DFT results

| Compound | Space group | Functional | Elastic constant C12 [GPa] | Elastic constant C13 [GPa] | Elastic constant C33 [GPa] | Elastic constant C44 [GPa] | Largest spin moment on one atom [μB] | Poisson's ratio (Hill average) |
|---|---|---|---|---|---|---|---|---|
| Ni2Pd | No. 139 | PBE | 112.0 | 158.7 | 220.3 | 110.3 | 0.717 | 0.325 |